{"formula": "Ca2OF2", "sg": "Cmmm, No. 65", "case": "pressure: 4.5 GPa", "xc": "DFT-r2SCAN", "remark": "doubtful", "hole mass (harmonic mean over directions) [m_e]": 2.578}
{"formula": "HfVSe4", "sg": "P-3m1, No. 164", "case": "biaxial ε∥ = -2%, (0001) plane", "xc": "PBE+D3(BJ)", "density of states within about 0.4 eV of the Fermi level [states/eV per atom]": 0.461, "spin polarisation near the Fermi level [%]": 45.54, "largest spin moment on one atom [μB]": 1.129, "energy relative to the unstrained cell [meV/atom]": 6.862, "mean in-plane stress, positive in tension [GPa]": -2.493}
{"formula": "hexagonal diamond Si", "sg": "P63/mmc, No. 194", "xc": "EDIP (force field)", "transverse speed of sound in a polycrystal [km/s]": 5.260, "elastic Debye temperature [K]": 639.2, "expt.": "Si (Fd-3m): transverse speed of sound = 5.84 km/s, Debye temperature = 645 K (single crystal, 280 K)"}
{"formula": "Ni3CuAl4", "sg": "P4/mmm, No. 123", "case": "uniaxial [001] strain of +1.5%", "xc": "DFT-PBEsol", "volume [Å³/atom]": 12}
{"formula": "beta-BeO", "xc": "DFT-PBE", "electron effective mass [m_e]": 0.56}
{"formula": "Sr2ZrTiO6", "sg": "I4/m, No. 87", "xc": "PBE0+D3(BJ)", "computed smallest direct gap [eV]": 5.050}
{"formula": "LiAgP2S6", "sg": "C2", "case": "-1.5% biaxial strain in the (010) plane", "xc": "PW91", "remark": "doubtful", "hole mass (harmonic mean over directions) [m_e]": 0.939}
{"formula": "Al3RhN", "sg": "Pm-3m, No. 221", "xc": "PET-OMat-S (machine-learned potential)", "shear modulus (Hill average) [GPa]": 46.21, "Young's modulus (Hill average) [GPa]": 127.6, "elastic constant C11 [GPa]": 214.7, "elastic constant C12 [GPa]": 158.7, "elastic constant C44 [GPa]": 64.65, "Poisson's ratio (Hill average)": 0.380}